Simulation summary

Within LDA, the ordered Cd0.5Zn0.5S (110) surface (Pmc21) (3.4 Å film) is found to have a VBM depth below vacuum of 6.19 eV. Within vdW-DF, the BiNa2Rb (010) surface (Pmmn) (10.8 Å film) is found to have a VBM depth below vacuum of 2.25 eV. the VTiO4 (110) surface (Pmma) (7.9 Å film) was studied in HSE06, where its VBM depth below vacuum equals 5.16 eV. The neutral v(Cl) defect in a sheet of CoCl3 (32-atom cell) was studied in PBEsol (remark: doubtful), where its VBM depth below vacuum equals 6.04 eV. the HgCaO2 (11-20) surface (P63/mmc) (3.6 Å film) was studied in HSE06, where its VBM depth below vacuum equals 6.75 eV. the ordered Mg0.4Cd0.6Se0.4Te0.6 (100) surface (Imm2) (4.5 Å film) was studied in LDA, where its VBM depth below vacuum equals 5.75 eV. A (10-10) film of Mn2AlO6 (about 8 Å thick (on the ordered crystal's own axes), with Cr for the outermost Mn) was studied in EV93, where its VBM depth below vacuum equals 6.92 eV. Within HSE06, the Ti3MgO6 (11-20) surface (R-3) (10.3 Å film) is found to have a VBM depth below vacuum of 4.75 eV. Within vdW-DF2, the (100) surface of BaRuIrGe2 (I-4m2) (8.5 Å film) is found to have a VBM depth below vacuum of 3.58 eV. the Sr2SiO4 (010) surface (Fddd) (10.2 Å film) was studied in vdW-DF-cx, where its VBM depth below vacuum equals 4.50 eV. The (010) surface of Ga4N2PAs (Cm) (8.8 Å film) was studied in r2SCAN+D4, where its VBM depth below vacuum equals 5.05 eV. A thin film exposing the (100) face of MgBa2AsSb (about 10 Å thick (on the ordered crystal's own axes)) was studied in PBEsol, where its VBM depth below vacuum equals 3.55 eV. the BeBaPH (11-20) surface (P3m1) (9.9 Å film) was studied in HISS, where its VBM depth below vacuum equals 4.18 eV. the Ba2GeBi2 (010) surface (C2/m) (6.9 Å film) was studied in HSE06, where its VBM depth below vacuum equals 3.25 eV. the Sc2Te3 (010) surface (Immm) (14.4 Å film) was studied in PBEsol, where its VBM depth below vacuum equals 4.87 eV. Within r2SCAN, the CdPb3S2Se2 (10-10) surface (R-3m) (6.0 Å film) is found to have a VBM depth below vacuum of 4.95 eV. Within HSE06, the NiCs2Cl5 (100) surface (I4mm) (14.4 Å film) is found to have a VBM depth below vacuum of 7.43 eV. The neutral Se(S) defect (next to 2 Hf and 1 Ti) in a sheet of TiHf2S4Se2 (27-atom cell) was studied in r2SCAN, where its VBM depth below vacuum equals 6.06 eV. Within PBEsol, the ordered Hg0.6Zn0.4Te (100) surface (Imm2) (6.7 Å film) is found to have a VBM depth below vacuum of 5.01 eV. the Cd2PbSe3 (010) surface (C2/c) (6.2 Å film) was studied in TM, where its VBM depth below vacuum equals 4.54 eV. An atomically thin sheet of Cd2MgCl6 (C2/m) (2 layers) was studied in r2SCAN+D3(BJ), where its VBM depth below vacuum equals 8.30 eV. The (11-20) surface of BiGaTeO6 (P312) (5.2 Å film) was studied in r2SCAN, where its VBM depth below vacuum equals 7.53 eV. the ordered Mg0.4Cd0.6S0.2Se0.8 (11-20) surface (R3m) (4.2 Å film) was studied in HISS, where its VBM depth below vacuum equals 6.94 eV. the TlK2Cl3 (001) surface (Immm) (6.7 Å film) was studied in PBEsol, where its VBM depth below vacuum equals 4.75 eV.